Within MACE-MPA-0 (machine-learned potential), Pb₂H₂O₂ClBr (P3m1, #156) is found to have a VRH shear modulus G of 11.69 GPa, a Young's modulus E in the Hill approximation of 31.81 GPa, a stiffness matrix element C11 of 54.63 GPa, a stiffness matrix element C12 of 31.14 GPa, a stiffness matrix element C13 of 27.95 GPa and a stiffness matrix element C33 of 58.77 GPa.
BaSrNi2Zn2Si4 (C222) was studied in PET-OMat-S (machine-learned potential), where its VRH shear modulus G equals 47.20 GPa, its Young's modulus E in the Hill approximation equals 117.8 GPa, its highest Γ-point phonon frequency of the simulation cell equals 319.9 cm-1, its ν (Hill average) equals 0.248, its polycrystalline longitudinal sound velocity equals 5.162 km/s and its transverse acoustic velocity v_T in polycrystalline form equals 2.990 km/s.
Nb₂Ta₂AlGa intermetallic (P6̄m2, #187) (SL with (m, n) = (1, 1)) was studied in SevenNet-0 (machine-learned potential), where its VRH shear modulus G equals 24.46 GPa, its Young's modulus E in the Hill approximation equals 69.95 GPa, its highest Γ-point phonon frequency of the simulation cell equals 306.9 cm-1, its ν (Hill average) equals 0.430, its polycrystalline longitudinal sound velocity equals 4.395 km/s and its transverse acoustic velocity v_T in polycrystalline form equals 1.539 km/s.
Pd3Se (Cmcm) was studied in PET-MAD-S 1.6 (machine-learned potential), where its VRH shear modulus G equals 31.97 GPa, its Young's modulus E in the Hill approximation equals 88.00 GPa, its highest Γ-point phonon frequency of the simulation cell equals 245.3 cm-1, its ν (Hill average) equals 0.376, its polycrystalline longitudinal sound velocity equals 4.013 km/s and its transverse acoustic velocity v_T in polycrystalline form equals 1.787 km/s.
Ru₂Ge (ruthenium germanide) (Pnma, #62) was studied in MACE-MPA-0 (machine-learned potential), where its VRH shear modulus G equals 92.95 GPa, its Young's modulus E in the Hill approximation equals 250.9 GPa, its highest Γ-point phonon frequency of the simulation cell equals 253.6 cm-1, its ν (Hill average) equals 0.350, its polycrystalline longitudinal sound velocity equals 6.097 km/s and its transverse acoustic velocity v_T in polycrystalline form equals 2.931 km/s.
SnCdCuAgSe₄ (I4̄, #82) was studied in MACE-MPA-0 (machine-learned potential), where its VRH shear modulus G equals 13.61 GPa, its Young's modulus E in the Hill approximation equals 37.05 GPa, its stiffness matrix element C11 equals 52.68 GPa, its stiffness matrix element C12 equals 37.34 GPa, its stiffness matrix element C13 equals 40.50 GPa and its stiffness matrix element C33 equals 60.54 GPa.
Hf₄V intermetallic (C2/m, #12) was studied in MACE-MPA-0 (machine-learned potential), where its VRH shear modulus G equals 36.03 GPa, its Young's modulus E in the Hill approximation equals 96.78 GPa, its highest Γ-point phonon frequency of the simulation cell equals 139.9 cm-1, its ν (Hill average) equals 0.343, its polycrystalline longitudinal sound velocity equals 3.499 km/s and its transverse acoustic velocity v_T in polycrystalline form equals 1.710 km/s.
Y2Hf4C3N3 (P2/c) (2 + 2 superlattice) was studied in PET-OMat-S (machine-learned potential), where its VRH shear modulus G equals 155.1 GPa, its Young's modulus E in the Hill approximation equals 371.4 GPa, its ν (Hill average) equals 0.198, its polycrystalline longitudinal sound velocity equals 6.336 km/s, its transverse acoustic velocity v_T in polycrystalline form equals 3.889 km/s and its θ_D from the mean sound velocity equals 542.3 K.
Within PET-OMat-S (machine-learned potential), YScAu₂Cd₂ intermetallic (P4mm, #99) (SL with (m, n) = (2, 2)) is found to have a VRH shear modulus G of 24.57 GPa, a Young's modulus E in the Hill approximation of 66.73 GPa, a ν (Hill average) of 0.358, a polycrystalline longitudinal sound velocity of 3.382 km/s, a transverse acoustic velocity v_T in polycrystalline form of 1.591 km/s and a θ_D from the mean sound velocity of 191.8 K.
Within EAM (force field), Co₆NiPt intermetallic (P4/mmm, #123) (SL with (m, n) = (1, 1)) is found to have a VRH shear modulus G of 59.22 GPa, a Young's modulus E in the Hill approximation of 160.2 GPa, a stiffness matrix element C11 of 274.3 GPa, a stiffness matrix element C12 of 107.2 GPa, a stiffness matrix element C13 of 164.8 GPa and a stiffness matrix element C33 of 206.5 GPa.
CoZnGe (cobalt zinc germanide) (Amm2, #38) was studied in MACE-MPA-0 (machine-learned potential), where its VRH shear modulus G equals 59.26 GPa, its Young's modulus E in the Hill approximation equals 154.6 GPa, its highest Γ-point phonon frequency of the simulation cell equals 296.4 cm-1, its ν (Hill average) equals 0.305, its polycrystalline longitudinal sound velocity equals 5.362 km/s and its transverse acoustic velocity v_T in polycrystalline form equals 2.842 km/s.
Within PET-OMat-S (machine-learned potential), Zr₂Fe₃W intermetallic (R3̄m, #166) is found to have a VRH shear modulus G of 60.73 GPa, a Young's modulus E in the Hill approximation of 161.6 GPa, a stiffness matrix element C11 of 257.4 GPa, a stiffness matrix element C12 of 115.2 GPa, a stiffness matrix element C13 of 108.8 GPa and a stiffness matrix element C33 of 248.2 GPa.
Lu2BiO2 (I4/mmm) was studied in MACE-MPA-0 (machine-learned potential), where its VRH shear modulus G equals 31.78 GPa, its Young's modulus E in the Hill approximation equals 83.74 GPa, its stiffness matrix element C11 equals 113.3 GPa, its stiffness matrix element C12 equals 62.85 GPa, its stiffness matrix element C13 equals 45.01 GPa and its stiffness matrix element C33 equals 158.4 GPa.
Within GGA-PBEsol, Pb₂SeS (R3̄m, #166) (SL with (m, n) = (1, 1)) is found to have a VRH shear modulus G of 31.57 GPa, a Young's modulus E in the Hill approximation of 79.94 GPa, a ν (Hill average) of 0.266, a polycrystalline longitudinal sound velocity of 3.498 km/s, a transverse acoustic velocity v_T in polycrystalline form of 1.975 km/s and a θ_D from the mean sound velocity of 218.2 K.
BiAl₆SbTe₄ (P4/nmm, #129) (SL with (m, n) = (2, 2)) was studied in PET-OMAD-S (machine-learned potential), where its VRH shear modulus G equals 31.57 GPa, its Young's modulus E in the Hill approximation equals 80.22 GPa, its ν (Hill average) equals 0.271, its polycrystalline longitudinal sound velocity equals 4.168 km/s, its transverse acoustic velocity v_T in polycrystalline form equals 2.337 km/s and its θ_D from the mean sound velocity equals 268.4 K.
Within PET-OMat-S (machine-learned potential), Zr2Mn2Co2SnPb (Pmn21) (2 + 2 superlattice) is found to have a VRH shear modulus G of 73.89 GPa, a Young's modulus E in the Hill approximation of 188.9 GPa, a ν (Hill average) of 0.278, a polycrystalline longitudinal sound velocity of 4.982 km/s, a transverse acoustic velocity v_T in polycrystalline form of 2.761 km/s and a θ_D from the mean sound velocity of 365.2 K.
Within SevenNet-l3i5 (machine-learned potential), V₂SnSb (vanadium tin antimonide) (Pmma, #51) (SL with (m, n) = (2, 2)) is found to have a VRH shear modulus G of 47.34 GPa, a Young's modulus E in the Hill approximation of 125.4 GPa, a ν (Hill average) of 0.324, a polycrystalline longitudinal sound velocity of 5.021 km/s, a transverse acoustic velocity v_T in polycrystalline form of 2.560 km/s and a θ_D from the mean sound velocity of 316.4 K.
Within EAM (force field), CoNiFeCu intermetallic (Pmn2₁, #31) (SL with (m, n) = (2, 2)) is found to have a VRH shear modulus G of 55.85 GPa, a Young's modulus E in the Hill approximation of 147.8 GPa, a ν (Hill average) of 0.323, a polycrystalline longitudinal sound velocity of 4.976 km/s, a transverse acoustic velocity v_T in polycrystalline form of 2.546 km/s and a θ_D from the mean sound velocity of 377.1 K.
Mg₄NiPdAl₂ intermetallic (P3̄m1, #164) (SL with (m, n) = (2, 2)) was studied in EAM (force field), where its VRH shear modulus G equals 16.73 GPa, its Young's modulus E in the Hill approximation equals 46.20 GPa, its ν (Hill average) equals 0.381, its polycrystalline longitudinal sound velocity equals 5.087 km/s, its transverse acoustic velocity v_T in polycrystalline form equals 2.233 km/s and its θ_D from the mean sound velocity equals 278.6 K.
Within PET-MAD-S 1.6 (machine-learned potential), AgCu2I2Br2 (Cmm2) (1 + 1 superlattice) is found to have a VRH shear modulus G of 6.26 GPa, a Young's modulus E in the Hill approximation of 17.06 GPa, a highest Γ-point phonon frequency of the simulation cell of 175.3 cm-1, a ν (Hill average) of 0.362, a polycrystalline longitudinal sound velocity of 2.363 km/s and a transverse acoustic velocity v_T in polycrystalline form of 1.099 km/s.
ZrCu₂Ag₃ intermetallic (Imm2, #44) was studied in MACE-MPA-0 (machine-learned potential), where its VRH shear modulus G equals 48.46 GPa, its Young's modulus E in the Hill approximation equals 127.4 GPa, its highest Γ-point phonon frequency of the simulation cell equals 276.5 cm-1, its ν (Hill average) equals 0.315, its polycrystalline longitudinal sound velocity equals 4.451 km/s and its transverse acoustic velocity v_T in polycrystalline form equals 2.313 km/s.
Within PET-MAD-S 1.6 (machine-learned potential), Ga₃AgAsPSe₂ (Pm, #6) (SL with (m, n) = (2, 2)) is found to have a VRH shear modulus G of 27.75 GPa, a Young's modulus E in the Hill approximation of 72.26 GPa, a ν (Hill average) of 0.302, a polycrystalline longitudinal sound velocity of 4.335 km/s, a transverse acoustic velocity v_T in polycrystalline form of 2.309 km/s and a θ_D from the mean sound velocity of 269.4 K.
ErGdB₃C₂ (Pmmm, #47) (SL with (m, n) = (2, 2)) was studied in SevenNet-0 (machine-learned potential), where its VRH shear modulus G equals 44.14 GPa, its Young's modulus E in the Hill approximation equals 117.4 GPa, its ν (Hill average) equals 0.330, its polycrystalline longitudinal sound velocity equals 4.828 km/s, its transverse acoustic velocity v_T in polycrystalline form equals 2.431 km/s and its θ_D from the mean sound velocity equals 353.5 K.
MoPd₃ intermetallic (I4/mmm, #139) was studied in EAM (force field), where its VRH shear modulus G equals 31.45 GPa, its Young's modulus E in the Hill approximation equals 88.11 GPa, its stiffness matrix element C11 equals 165.5 GPa, its stiffness matrix element C12 equals 137.6 GPa, its stiffness matrix element C13 equals 139.5 GPa and its stiffness matrix element C33 equals 167.7 GPa.
Within MACE-MPA-0 (machine-learned potential), NbWB₄ (niobium tungsten boride) (R3̄m, #166) (SL with (m, n) = (2, 2)) is found to have a VRH shear modulus G of 196.0 GPa, a Young's modulus E in the Hill approximation of 487.0 GPa, a stiffness matrix element C11 of 579.2 GPa, a stiffness matrix element C12 of 152.3 GPa, a stiffness matrix element C13 of 196.1 GPa and a stiffness matrix element C33 of 586.5 GPa.
V₂Rh intermetallic (C2/m, #12) was studied in PET-OMAD-S (machine-learned potential), where its VRH shear modulus G equals 71.84 GPa, its Young's modulus E in the Hill approximation equals 194.0 GPa, its ν (Hill average) equals 0.350, its polycrystalline longitudinal sound velocity equals 6.006 km/s, its transverse acoustic velocity v_T in polycrystalline form equals 2.883 km/s and its θ_D from the mean sound velocity equals 409.2 K.
Al₂SeSBrCl (Pm, #6) (SL with (m, n) = (1, 1)) was studied in PET-OMAD-S+D3(BJ) (machine-learned potential), where its VRH shear modulus G equals 14.41 GPa, its Young's modulus E in the Hill approximation equals 36.98 GPa and its ν (Hill average) equals 0.283.
Ti₃Hf₃Te₄Se₂ (R32, #155) (SL with (m, n) = (1, 1)) was studied in PET-MAD-S 1.6 (machine-learned potential), where its VRH shear modulus G equals 65.10 GPa, its Young's modulus E in the Hill approximation equals 161.5 GPa, its stiffness matrix element C11 equals 151.9 GPa, its stiffness matrix element C12 equals 62.61 GPa, its stiffness matrix element C13 equals 74.15 GPa and its stiffness matrix element C33 equals 228.0 GPa.
Within SevenNet-0 (machine-learned potential), TaSbRh₆ (P4/mmm, #123) (SL with (m, n) = (1, 1)) is found to have a VRH shear modulus G of 51.82 GPa, a Young's modulus E in the Hill approximation of 145.2 GPa, a ν (Hill average) of 0.401, a polycrystalline longitudinal sound velocity of 5.031 km/s, a transverse acoustic velocity v_T in polycrystalline form of 2.043 km/s and a θ_D from the mean sound velocity of 276.9 K.
Within PET-OMAD-S (machine-learned potential), LiSrSbTe₃ (P2₁/m, #11) is found to have a VRH shear modulus G of 15.50 GPa, a Young's modulus E in the Hill approximation of 39.86 GPa, a highest Γ-point phonon frequency of the simulation cell of 339.6 cm-1, a ν (Hill average) of 0.286, a polycrystalline longitudinal sound velocity of 3.110 km/s and a transverse acoustic velocity v_T in polycrystalline form of 1.704 km/s.
Within PET-MAD-S 1.6 (machine-learned potential), Cu₂HgSbSe₄ (I4̄2m, #121) is found to have a VRH shear modulus G of 6.59 GPa, a Young's modulus E in the Hill approximation of 19.01 GPa, a stiffness matrix element C11 of 65.71 GPa, a stiffness matrix element C12 of 50.17 GPa, a stiffness matrix element C13 of 49.70 GPa and a stiffness matrix element C33 of 68.90 GPa.
PtYSiGe (C2/m, #12) (SL with (m, n) = (2, 2)) was studied in PET-OMAD-S (machine-learned potential), where its VRH shear modulus G equals 36.83 GPa, its Young's modulus E in the Hill approximation equals 100.1 GPa, its ν (Hill average) equals 0.359, its polycrystalline longitudinal sound velocity equals 4.391 km/s, its transverse acoustic velocity v_T in polycrystalline form equals 2.062 km/s and its θ_D from the mean sound velocity equals 261.5 K.